Formula	Space group	Case	Theory	Remark	Result
wurtzite Al0.83Sc0.17N doped with 4.17% Lu on the cation sites	-	fully relaxed, single Al38Sc8Lu2N48 SQS	r²SCAN	-	longitudinal sound speed along c at open circuit 9.17 km/s
amorphous SiO2 surface bearing 4.1 OH groups per nm²	-	reaction O-[C6H15Si]* + MoO2Cl2 → O-MoOCl2(O[C6H15Si])* at a full inhibitor layer of butyl(dimethylamino)dimethylsilane (bound by SiMe2(nBu)(NMe2) + H* → SiC6H15* + C2H7N; 2.1 per nm²), 1.45 nm² periodic slab model	HSE06-D3(BJ)//r2SCAN+rVV10	not checked against measurements; one patch of a glass that a learned potential made; the slab has a lower form	transition-state energy (relative to the separated reactants) 1.37 eV; activation barrier (from the adsorbed state) 2.06 eV; reaction energy (from the separated reactants to the adsorbed products) -0.53 eV
amorphous InGaZnO4 of low density (4.75 g/cm³)	-	In atom (with a share of the trapped electrons; neighbours O at 2.13, 2.15 and 2.16 Å; nearest metal Zn at 2.51 Å; 2.85 Å from the defect) at interstitial H (charge -1; as a hydroxyl; nearest metals Ga at 2.4 Å, In at 2.5 Å, Zn at 2.7 Å, In at 2.9 Å and In at 3.0 Å)	HSE06 on r2SCAN geometries	such values missed their lab check, which had only other elements; a learned potential made the glass; metals trap two of the electrons, and in HSE06 such forms are almost never as stable as charge +1; the sign means little, as η is near 1	quadrupole coupling C_Q of ¹¹⁵In 366 MHz; field-gradient asymmetry η 0.90
aqueous W-O scission with H2O2 as the etching species (no O-O cleavage, WO2(OH)-OWO2OH cluster for WO3)	-	microsolvated by 3 extra waters, 1 mol/L etchant, metal binds the entering ligand first	ωB97M-V/SMD//B3LYP-D4	this method missed its lab check; includes the metal's uptake of water; the metal may hold too few waters; forms with a further bridge, which can be much lower, were left out	electronic energy of the product complex relative to the separated reactants -60.0 kJ/mol
Ir(111), with a quarter layer of O in fcc hollows (2×2)	-	C atom (bonded to 2 H, C and Al; one of 3 alike) of intact adsorbed AlEt3, coverage 0.98 per nm²	PBEsol ΔSCF on r2SCAN+rVV10 geometries	its lab check passed, but had no case like this; at best metastable, as a reacted form is lower	core-level C 1s binding energy (from the Fermi level, calibrated to one measured line) 282.72 eV
Si(OH)3-NH2 + H3PO4 reaction in water (Si–N bond breaking, silicon nitride cluster model)	-	explicit solvation by 2 further H2O, 1 mol dm⁻³ etchant, by an associative mechanism	PBE0-D3(BJ)/SMD//B3LYP-D4	this method missed its lab check; ωB97M-V's Si-N barriers are far below those from measured etch rates	Gibbs energy barrier at 25 °C (largest rise from the reactants or any minimum reached first) 27.2 kJ/mol; log10 of the Eyring rate per bond in s⁻¹ (25 °C, 1 mol/L of etchant) 8.0
Nb4B3C2	Cmcm	r2SCAN-relaxed structure, c < a < b	LAK	-	product ρλ of resistivity and mean free path (constant mean free path, along a) 16.2 ×10⁻¹⁶ Ω m²; product ρλ of resistivity and mean free path (constant mean free path, along b) 58.9 ×10⁻¹⁶ Ω m²; product ρλ of resistivity and mean free path (constant mean free path, along c) 15.5 ×10⁻¹⁶ Ω m²; product ρλ of resistivity and mean free path (constant mean free path, from the conductivity's mean over directions) 20.9 ×10⁻¹⁶ Ω m²
F-terminated Si(111) (one F per surface Si atom)	-	etch step (*Si)2SiF2 + HCl(g) → (*Si)SiClF2 + *SiH (HCl breaking the Si-Si back bond; once the site has reacted with 1 F2), lateral cell size: 1.15 nm²	RPBE//r2SCAN+rVV10	not checked against measurements; an adsorbed atom starts beneath the surface; other bonds change too	reaction energy (from the separated reactants to the product) -0.05 eV
N occupying the oxygen site in amorphous 5:1:6 In-Ga-Zn oxide	-	avg. over sites	DD-PBE0	a learned potential made the glass; not checked against measurements, and a related check on crystals missed; a single hole may be bound too weakly	transition level below conduction band (+1/0) 0.81 eV; transition level below conduction band (0/-1) 0.83 eV; transition level above valence band (+1/0) 2.09 eV; transition level above valence band (0/-1) 2.07 eV
4H-SiC	P63mc	B on Si's site next to interstitial F, 4H polytype, charge 0, on the Si site with 4 C at 1.89 to 1.90 Å, atom: C with 1 F at 1.49 Å and 3 Si at 1.86 to 1.89 Å, 1.5 Å from the defect	HSE06 ΔSCF on r2SCAN geometries	such values missed their lab check	core-level C 1s binding-energy shift (relative to the same site in the perfect crystal) 2.20 eV; core-level C 1s binding-energy shift (relative to the mean over C's sites in the perfect crystal) 2.17 eV
aminated monoclinic HfO2(001), with 3.8 bridging NH2 and 3.8 bridging OH per nm²	-	Si atom (in C3H9Si; bonded to 3 C, and to N of the surface) of reacted SiMe3Cl (split into C3H9Si (on N) and Cl (on Hf)), coverage 0.95 per nm²	HSE06 ΔSCF on r2SCAN+rVV10 geometries	its lab check passed, but had no case like this; the surface is metastable, as it has a lower form; other products may be lower	core-level Si 2p3/2 binding energy (from the vacuum level of the adsorbate-free surface, calibrated to one measured line) 105.55 eV
bare Ru(0001)	-	tetrakis(dimethylamido)hafnium adsorbed on a full inhibitor layer of methanesulfonic acid (bound by MeSO3H → CH3SO3* + ½ H2; 5.7 per nm²), less one molecule per cell,, 1.57 nm² cell	transition-state theory on rev-vdW-DF2//r2SCAN+rVV10	not checked against measurements; the inhibitors move aside, over an unknown barrier; with estimated vibrations	Arrhenius activation energy of molecular desorption (250 °C) 1.22 eV; log10 of the rate constant of molecular desorption in s⁻¹ (150 °C) 9.0; log10 of the rate constant of molecular desorption in s⁻¹ (250 °C) 11.8
Cu(cyclo[CH2CH2CHCHCH2CHCHCH])(hfac) adsorbed on Al-terminated θ-CuAl2(001)	-	hfac: hexafluoroacetylacetonate	r2SCAN+rVV10//rev-vdW-DF2	the same calculation in rev-vdW-DF2 missed its lab check; a pose with a barely broken bond is lower; some starts fell apart, so it may be short-lived	formation energy (against Cu(s), CH4(g), H2O(g), HF(g) and H2(g)) 16.53 eV
alpha-Al2O3	R-3c	Cl on O's site, charge +1, no free-carrier scattering, 1e20 defects/cm³, 300 K, relaxation-time approximation	PBEsol (partly with r2SCAN force constants) + T-matrix and Boltzmann transport	the same calculation in r2SCAN missed its lab check on dopants that give free carriers; the defect's scattering is probably a little low	phonon frequency (below which 50% of the heat is carried) 4.3 THz; phonon mean free path (below which 50% of the heat is carried) 58 nm
the reaction Mo(CH2CHCHCH2)* → Mo(CH2CHCHCH)* + H* on Mo(110)	-	-	RPBE//rev-vdW-DF2	this method puts whole depositions too far uphill	reaction energy (each species adsorbed separately) -0.24 eV
bare, unpassivated NiSi(010) (space group No. 62, Pnma setting, b shortest)	-	Cl atom (bonded to Si, and to Ni of the surface) of intact adsorbed Si2Cl6, adsorbed at an areal density of 0.89/nm²	r2SCAN ΔSCF on r2SCAN+rVV10 geometries	its lab check passed, but had no case like this; the thin slab distorts; the surface is metastable, as it has a lower form; at best metastable, as a reacted form is lower	core-level Cl 2p3/2 binding energy (from the Fermi level, calibrated to one measured line) 200.48 eV
zincite (zinc oxide)	-	vacancy–In defect pair (Vac_{Zn}–In_{Zn}), charge +1, spin 1, about Cs symmetry, nucleus: Zn with 4 O at 1.94 to 2.00 Å, 2.0 Å from the atom with the most spin, mean of 2 alike, the higher in isotropic coupling's size of 2 such	HSE	the isotropic part lacks core polarization	principal ⁶⁷Zn hyperfine value (smallest in size) -8.57 MHz; principal ⁶⁷Zn hyperfine value (middle in size) -9.12 MHz; principal ⁶⁷Zn hyperfine value (largest in size) -11.7 MHz
bare W(110)	-	tricarbonyl(cycloheptatriene)molybdenum adsorbed, 1.13 nm² cell, gas at 10 Pa	transition-state theory on rev-vdW-DF2//r2SCAN+rVV10	this method missed its lab check on desorption; the adsorbed molecule has a nearly broken bond	log10 of the equilibrium fractional coverage by the intact molecule, ignoring reactions (250 °C) 0.0
boron nitride (BN)	F-43m	Li at an interstitial site (Li_{i}), ground-state configuration along the migration path	GGA-PBEsol	not checked against measurements	isotropic principal value of the elastic dipole (positive if it expands the crystal) (charge +1, Fermi level at the valence band top) 14.0 eV
unsupported (011) nanosheet comprising 8 cationic layers of orthorhombic Pca21-ZrO2	-	uncapped clean surfaces, c-axis polar, sides named for the polarization inherited from the bulk on cutting	r2SCAN+rVV10	not checked against measurements; the film left that phase as it relaxed, and what it became depends on the search	mean bond length in cation layer 7 (counted from the polarization's positive face) 2.144 Å; mean bond length in cation layer 8 (counted from the polarization's positive face) 2.117 Å
V_O in a-Ga-Zn-O (Ga:Zn = 1:2)	-	Fermi level at the conduction band edge, relative to ½O2	r²SCAN	a learned potential made the glass; not checked against measurements	standard deviation over sites of the formation energy (charge +2) 0.51 eV; standard deviation over sites of the formation energy (charge 0) 0.32 eV
a Si dangling bond (backed by two Ge and one Si) near the interface of HfO2/SiO2 on Si0.75Ge0.25(001) strained to Si	-	0.6 Å into the Si0.75Ge0.25 from interface 4, the lower (001) face of Si0.75Ge0.25 against SiO2, total charge +1, reaction: Si-H → bare Si + H in a nearby bond	HISS + transition-state theory with a kT/h prefactor	one path at one site in one model; the same calculation in HSE06 missed its lab check	log10 of the zero-point-corrected reverse rate per second (at 125 °C) 3.4; log10 of the zero-point-corrected reverse rate per second (at 400 °C) 7.5
cubic zinc-blende Al0.75Sc0.25N with 12.5% of the cations substituted by B	-	fully relaxed, single Al30Sc12B6N48 SQS	r2SCAN+rVV10	-	volume per cation site 21.69 Å³
rutile tin dioxide	-	vacancy–vacancy defect pair (Vac_{Sn}–Vac_{O}), charge -1, spin 1/2, about C1 symmetry, nucleus: Sn with 6 O at 1.97 to 2.10 Å, 3.82 Å from the atom with the most spin	r2SCAN on HSE06 geometries	-	net spin on the atom (in its Voronoi cell) -0.001 electrons
interstitial H at the coincidence interface of Si-terminated CoSi2(111) with Ru(0001)	-	one solute atom per 0.86 nm², matched at 7:13 surface cells, rotated by 5.2°, Ru strained by 2% and 2%	r²SCAN	not checked against measurements; an idealized interface, with no sites tried inside the Ru; the conductor would break within itself first	free-surface segregation energy from an interstitial site in bulk CoSi2 (negative if bound) (solute on the Ru fracture surface) -1.61 eV
SiF3CH3/NiSi2(111) (Si-terminated)	-	-	r2SCAN+rVV10//rev-vdW-DF2	the same calculation in rev-vdW-DF2 missed its lab check on binding energies	harmonic free energy of adsorption at 10 Pa (200 °C) 0.83 eV; harmonic free energy of adsorption at 10 Pa (300 °C) 1.05 eV; harmonic free energy of adsorption at 10 Pa (400 °C) 1.27 eV
polar orthorhombic (Pca21) Hf0.5Zr0.5O2 with Lu on 3.12% of the cation sites and Ta on 3.12% of the cation sites	-	stress-free, one quasi-random Hf15Zr15LuTaO64 cell, single domain, axis 1 the long one and 3 along the polarization as counted from fluorite	HSE	not checked against measurements	elastic constant C44 94 GPa; elastic constant C55 86 GPa; elastic constant C66 128 GPa